Computed values

Ag3 Pt1 [Pm-3m, No. 221], Ag-site Re, substituted fraction x = 1/24 by HSE06 (remark: doubtful: it includes the strain energy of another functional's geometry) => ΔE_sub 2.38 eV